According to DFT-r2SCAN, F on O's site in alpha-Al2O3 (space group R-3c) (charge -1, C1 symmetry) has a bond length F-Al (the shortest at the defect) of 1.737 Å and a net spin moment of 0 μB.